I4/mmm Pt2Si(100) on Fm-3m RbI(100) was studied in r2SCAN+rVV10 with HSE06 band edges (remark: this method failed a lab check: a barrier's change between two metals on one substrate), where its E_c − E_F at the interface equals 1.98 eV and its E_F − E_v at the interface equals 2.62 eV.
a NaCl-type HoAs(100) contact on cubic GaAs(100) was studied in r2SCAN+rVV10 with HSE06 band edges (remark: this method failed a lab check: a barrier's change between two metals on one substrate; 4f levels left out), where its E_c − E_F at the interface equals 1.28 eV and its E_F − E_v at the interface equals 0.03 eV.